DFT results

HISS run on O vacancy with added N near the amorphous SiO2/amorphous InGaZnO4 interface (model 2), distance from interface 1 into the amorphous InGaZnO4: 2.3 Å (remark: one site in one model; the defect moves or rebonds away from this site; an unsure charge correction; a lower structure may be missing; includes a wider rearrangement of the stack; not checked against measurements) finished: Eb(N) at constant q = +2 (vs. free N atom, Eb > 0 means bound) = 1.05 eV, binding energy of N relative to a free N atom (positive if bound), Fermi level at the VBM of amorphous InGaZnO4 = 2.41 eV, binding energy Eb referenced to an isolated N atom, positive for a bound state, for the Fermi level at the middle of the amorphous InGaZnO4 band gap = 1.05 eV